Ag9Cu [P4/m], -3% biaxial strain parallel to (100) | GFN1-xTB (tight binding) | mean atomic volume 18 Å³/atom
Pb4SrTe5 [R-3m], -1.6% biaxial strain parallel to (0001) | GGA-PBEsol | mean atomic volume 34 Å³/atom
Ta5W3 [P4/mmm], ε_[001] = -2.4%, uniaxial | GGA-PBEsol | mean atomic volume 17 Å³/atom
ordered In0.4Al0.6P [R3m] | GFN1-xTB (tight binding) | mean atomic volume 23 Å³/atom
LaAgZn2 [Fm-3m] | r²SCAN | mean atomic volume 21 Å³/atom
TiNiPt2AlGa [Pmm2], Pmm2 order with 50% unlike pairs | MACE-MPA-0 (machine-learned potential) | mean atomic volume 14 Å³/atom
W3Ru2Ni [P4/mmm] | HSE03 | mean atomic volume 14 Å³/atom
SrMg5 [P6/mmm] | LDA+U | mean atomic volume 26 Å³/atom
Zn3STe2 [P3m1] | GGA-PBEsol | mean atomic volume 25 Å³/atom
ZnAlPSe [R3m] | PBEsol+U | mean atomic volume 21 Å³/atom
TaPd7 [I4/mmm] | EAM (force field) | mean atomic volume 15 Å³/atom
LaErNi4Ga2 [P-6m2] | r²SCAN | mean atomic volume 17 Å³/atom